Calculated properties

With PBEsol + spin-orbit coupling, we obtain for TaV4W (F-43m) a Tc assuming an effective Coulomb repulsion μ* of 0.10 of 0.00 K and a Tc assuming an effective Coulomb repulsion μ* of 0.16 of 0.00 K.
With PBEsol + spin-orbit coupling, we obtain for U2Ti (P6/mmm) a Tc assuming an effective Coulomb repulsion μ* of 0.10 of 2.1 K and a Tc assuming an effective Coulomb repulsion μ* of 0.16 of 0.82 K.